DFT results

r2SCAN predicts that tetragonal Ga2Fe2ScC (P4/mmm, no. 123) has a resistivity times mean free path along worst axis of 19.6 ×10⁻¹⁶ Ω m².

r2SCAN predicts that ScZr2Zn (Cm) has a resistivity times mean free path along worst axis of 26.0 ×10⁻¹⁶ Ω m².

r2SCAN predicts that monoclinic ZnAu2Pd2 (C2/m, no. 12) has a resistivity times mean free path along worst axis of 14.4 ×10⁻¹⁶ Ω m².

r2SCAN gives monoclinic Al2Au4Mg3 (C2/m, no. 12) a resistivity times mean free path along worst axis of 14.6 ×10⁻¹⁶ Ω m².

r2SCAN gives CaScAg4 (Cmmm) a resistivity times mean free path along worst axis of 15.4 ×10⁻¹⁶ Ω m².

r2SCAN predicts that monoclinic NiB4 (Cm, no. 8) has a resistivity times mean free path along worst axis of 36.1 ×10⁻¹⁶ Ω m².

r2SCAN predicts that triclinic Zr13Hf2 (P-1, no. 2) has a resistivity times mean free path along worst axis of 24.6 ×10⁻¹⁶ Ω m².

r2SCAN predicts that Co4CuGa11 (P2/m) has a resistivity times mean free path along worst axis of 71.6 ×10⁻¹⁶ Ω m² and a spin polarisation of current of 91 %.

r2SCAN predicts that Ag5AuZn6 (Cmmm) has a resistivity times mean free path along worst axis of 9.83 ×10⁻¹⁶ Ω m².

r2SCAN predicts that monoclinic Ni2KP2 (C2/m, no. 12) has a resistivity times mean free path along worst axis of 853 ×10⁻¹⁶ Ω m².

r2SCAN gives orthorhombic ordered Ni2Sb0.5As0.5 (Imma, no. 74) a resistivity times mean free path along worst axis of 18.3 ×10⁻¹⁶ Ω m².

r2SCAN+rVV10 predicts that orthorhombic Sc2YSb (Cmcm, no. 63) has a resistivity times mean free path along worst axis of 66.6 ×10⁻¹⁶ Ω m².

r2SCAN predicts that tetragonal Pt4IrRh3 (I4/mmm, no. 139) has a resistivity times mean free path along worst axis of 4.37 ×10⁻¹⁶ Ω m².

r2SCAN gives monoclinic Al3Ga4Ag2 (C2/m, no. 12) a resistivity times mean free path along worst axis of 16.9 ×10⁻¹⁶ Ω m².

r2SCAN predicts that Y3AuGe3 (C2/m) has a resistivity times mean free path along worst axis of 69.7 ×10⁻¹⁶ Ω m².

r2SCAN+rVV10 predicts that monoclinic Bi2La6Sb3Se (C2/m, no. 12) has a resistivity times mean free path along worst axis of 60.2 ×10⁻¹⁶ Ω m².

r2SCAN+rVV10 gives monoclinic Bi2AgSe4 (C2/m, no. 12) a resistivity times mean free path along worst axis of 42.5 ×10⁻¹⁶ Ω m².

r2SCAN gives tetragonal Zn4La3Ca (P4/mmm, no. 123) a resistivity times mean free path along worst axis of 20.4 ×10⁻¹⁶ Ω m² and a spin polarisation of current of 1 %.

r2SCAN gives monoclinic Mo5Nb2Ti5 (C2/m, no. 12) a resistivity times mean free path along worst axis of 17.3 ×10⁻¹⁶ Ω m².

r2SCAN predicts that orthorhombic Ir5RhTi2 (Pbam, no. 55) has a resistivity times mean free path along worst axis of 9.49 ×10⁻¹⁶ Ω m².

r2SCAN predicts that trigonal Bi3Ag8Ca (P3m1, no. 156) has a resistivity times mean free path along worst axis of 40.4 ×10⁻¹⁶ Ω m².

r2SCAN gives monoclinic Zn3RhHf (P21/m, no. 11) a resistivity times mean free path along worst axis of 36.2 ×10⁻¹⁶ Ω m².

r2SCAN gives triclinic Ru2Zr13 (P-1, no. 2) a resistivity times mean free path along worst axis of 32.3 ×10⁻¹⁶ Ω m².

r2SCAN predicts that orthorhombic Pt4Mg4Ca3 (Immm, no. 71) has a resistivity times mean free path along worst axis of 36.1 ×10⁻¹⁶ Ω m².